With PET-OMat-S (machine-learned potential), we obtain for Mn2FeCo5Ni12 (Pm) a polycrystalline shear wave velocity of 3.142 km s⁻¹ and a θD^el of 468.2 K.
With vdW-DF-C09, we obtain for a substitutional Co atom (CoC) (site 1 of 2) in graphite (carbon) (P63/mmc) (6.25% Co) a calculated HOMO-LUMO gap of 0.000 eV.
Calculations on Pb at the In position (PbIn) in In2Ga4As3Sb3 (P31m) (1 in 6) with MACE-MPA-0 (machine-learned potential) yield a substitution energy E_sub of 0.73 eV.
Calculations on As substituting for Ge (next to 2 Ge, 4 Mo and 5 Ti) in Ti4Mo2Ge5 (C2/c) (1 in 20) with DFT-PBEsol yield a DOS within ~0.4 eV of EF of 0.637 states/eV per atom.
With PBEsol+DMFT, we obtain for LaCoSb2(100) surface (P4/nmm) (4.3 Å film) a maximum PM-phase persistent d-shell moment of 0.221 μB and a largest instantaneous d-electron local moment of 1.417 μB.
With DFT (LDA), we obtain for Sc8FeCu2 (C2/m) a DOS within ~0.4 eV of EF of 0.912 states/eV per atom.
With hybrid DFT (HSE06), we obtain for Zn2SSe (I-42d) a calculated band gap of 2.92 eV.
With r2SCAN+rVV10, we obtain for thortveitite-type cobalt(II) pyroarsenate(110) surface (14.9 Å film) (remark: doubtful: the cells may differ in a second way, such as a distortion that only some of them made, so their differences needn't come from the stated change) a CBM depth below vacuum of 4.79 eV.
Calculations on a (100) film of Sc5SbSe5 (about 12 Å thick (on the ordered crystal's own axes), with Bi for the outermost Sc) with DFT (r2SCAN) yield a calculated band gap of 0.30 eV.
Calculations on Rb2NbCl4Br2 (I4/mmm) with TPSS yield a calculated band gap of 0.00 eV.
Calculations on AuCu2Zn(100) surface (I-4m2) (7.5 Å film) with hybrid DFT (HSE06) (remark: doubtful: it includes the strain energy of another functional's geometry) yield a surface energy of 1.22 J m-2.
With DFT-PBEsol, we obtain for Ti2Hf2MoC5 (R-3m) a DOS within ~0.4 eV of EF of 0.249 states/eV per atom.